Calculated properties

With optPBE-vdW, we obtain for Mg4SeSTe2 (space group Aem2) a lowest zone-center optical phonon frequency (negative if imaginary) of 44.16 cm^-1.

Calculations on Nb3Ru4Ni (space group I4/mmm) with DFT (PBEsol) yield a volume of 15 A^3/atom.

Calculations on GeSb2Te4 (space group R3m) (-1.2% uniaxial strain along [11-20]) with rev-vdW-DF2 yield a lattice parameter a of 4.245 Å, a lattice constant c of 42.75 Å, a mass per unit volume of 6.219 g/cm^3, a ⟨d<sub>NN</sub>⟩ of 2.979 Å, a shortest center-to-vertex distance in the Sb coordination polyhedron of 3.000 Å and a longest center-to-vertex distance in the Sb coordination polyhedron of 3.187 Å. In the lab, unstrained GeSb2Te4 (stable, layered, R-3m) shows a density of 6.467 g/cm³ (calculated from lattice parameters).

Calculations on orthorhombic Ni<sub>4</sub>Hf<sub>3</sub>Ge<sub>4</sub> (space group Immm) with vdW-DF3-opt1 yield a volume of 14 A^3/atom.

With DFT (PBEsol), we obtain for tetragonal NiCo<sub>5</sub>Al<sub>2</sub> (space group I4/mmm) (in the Fe<sub>2</sub>Co<sub>5</sub>Ni lattice) a ⟨d<sub>NN</sub>⟩ of 2.462 Å and an average of the 12 shortest interatomic distances from the Al site of 2.463 Å.

With DFT-LDA, we obtain for triclinic Fe<sub>2</sub>P<sub>2</sub>N<sub>3</sub>Br<sub>3</sub> (space group P1) a magnetic moment of 0.0 μ_B/atom.

Calculations on orthorhombic Mn<sub>2</sub>CaO<sub>5</sub> (space group Pmmn) (uniaxially strained by +3% along [001], zero transverse strain) with AM05 yield a highest spin moment of any atom of 2.431 μ_B.

Calculations on Li4RhO4 (space group I4/m) with BEEF-vdW (remark: doubtful: the gap is so narrow that the bands may be crossed or inverted) yield a calculated E<sub>gap</sub> of 0.1 eV.

Calculations on rhombohedral ZrTeBrI (space group R3m) with HSE06+D3(BJ) yield an enthalpy of formation of -0.8 eV/atom.

Calculations on trigonal CoMg<sub>2</sub>Li<sub>9</sub>O<sub>3</sub> (space group P-3m1) with r2SCAN meta-GGA (remark: doubtful: the run may have ended in a false, metastable or unconverged electronic or spin state) yield a volume of 13 A^3/atom.

Calculations on LiZn2GaS4 (space group I-42m) (-2.4% biaxial strain in the (100) plane, other dimensions held) with HSE06 hybrid DFT yield a calculated min. direct gap of 3.925 eV, an energy relative to the unstrained structure of 10.54 meV per atom and a ⟨σ<sub>∥</sub>⟩ (tension positive) of -3.562 GPa.

Calculations on orthorhombic GaCu<sub>6</sub>Sb (space group Pmm2) ([001]–[100] shear strain: +2.25%) with AM05 yield a calculated E<sub>gap</sub> of 0.0 eV.

With DFT (PBEsol), we obtain for rhombohedral Pt<sub>9</sub>Ca<sub>2</sub>Sr (space group R-3m) (in the SrCa<sub>2</sub>Ni<sub>9</sub> lattice) an electronic DOS in a window of about ±0.4 eV centered on the Fermi energy of 0.433 states/eV per atom.

Calculations on cubic TiHfBiKO<sub>6</sub> (space group F-43m) with HSE06 hybrid DFT (remark: doubtful) yield an electron band mass of 0.29 m₀.

Calculations on NbWRuNi₅ (space group #25) with DFT-LDA (remark: doubtful: it includes the strain energy of another functional's geometry) yield an enthalpy of formation of -0.1 eV/atom.

With r2SCAN meta-GGA, we obtain for Ag3Sn (space group Imm2) a mass per unit volume of 9.672 g/cm^3, a ⟨d<sub>NN</sub>⟩ of 2.921 Å, a lattice parameter a of 3.078 Å, a b-axis length of 9.530 Å, a lattice constant c of 5.178 Å and a shortest Sn nearest-neighbor distance of 2.916 Å. Experiment gives Ag3Sn (Cu3Ti type (oP8), Pmmn) a density of 9.93 g/cm³.

With MACE-MPA-0 (machine-learned potential), we obtain for Ba3ScO (space group Pm-3m) (remark: without LO-TO splitting) a highest phonon wavenumber at q = 0 (without LO–TO splitting) of 131 cm^-1.

With PET-OMAD-S (machine-learned potential), we obtain for cubic CaIn<sub>2</sub>Ge (space group Fm-3m) (remark: doubtful: the cell is unstable against strain in DFT) a second-order elastic constant C<sub>11</sub> of 29.97 GPa, a second-order elastic constant C<sub>12</sub> of 52.06 GPa and a second-order elastic constant C<sub>44</sub> of 9.96 GPa.

Calculations on Ga2BiSbO8 (space group Immm) (on the lattice of In2BiSbO8) with HSE06 hybrid DFT yield a calculated min. direct gap of 0.432 eV.

With PET-MAD-S 1.6 (machine-learned potential), we obtain for monoclinic Nb<sub>2</sub>Hf<sub>2</sub>C<sub>3</sub> (space group C2/m) a lowest zone-center optical phonon frequency (negative if imaginary) of 130.0 cm^-1.

With DFT (PBEsol), we obtain for Y2FeAu (space group P4/mmm) a lattice parameter a of 3.406 Å, a lattice constant c of 6.989 Å, a mass per unit volume of 8.819 g/cm^3, a ⟨d<sub>NN</sub>⟩ of 2.938 Å, a shortest center-to-vertex distance in the Au coordination polyhedron of 3.057 Å and a longest center-to-vertex distance in the Au coordination polyhedron of 3.494 Å.

With rVV10, we obtain for trigonal Al<sub>2</sub>YB<sub>5</sub>N<sub>8</sub> (space group P3m1) a volume of 11 A^3/atom.

Calculations on tetragonal SnPt<sub>6</sub>Ta (space group P4/mmm) with MACE-MPA-0 (machine-learned potential) yield a second-order elastic constant C<sub>44</sub> of 49.73 GPa, a Hill-averaged Poisson ratio of 0.376, a longitudinal sound velocity v<sub>l</sub> (polycrystalline) of 3.937 km/s, a S-wave velocity of the polycrystalline material of 1.757 km/s and a θ<sub>D</sub> from the mean sound velocity of 232.5 K.

With HSE06 hybrid DFT, we obtain for CoPt3Al12 (space group P4/mmm) a calculated E<sub>gap</sub> of 0.0 eV.